Computed values

At the PBE0-D3(BJ) level, the gas-phase reaction PtBr4 → PtBr3 + Br (remark: a ground state's spin is unsure) shows a Pt-Br distance to the leaving ligand in the reactant of 2.367 Å, a total Wiberg-Mayer bond order to the leaving ligand of 0.71, a relaxed force constant of the bond that breaks of 225 N/m, a Bader charge on the leaving ligand in the reactant of -0.16 e and an electronic dissociation energy to unrelaxed fragments of 177 kJ/mol.